Calculated properties

PBE+D4 predicts that CuAgCl2 in P-4m2 (at 1 GPa) has a lowest optical phonon at the zone centre (negative if imaginary) of -62.45 cm⁻¹.